Calculated properties

r2SCAN run on AgZn7Ga4 (P-3m1), neutral Zn vacancy (site 2 of 4), 48-atom cell finished: density of states within about 0.4 eV of the Fermi level = 0.313 states/eV per atom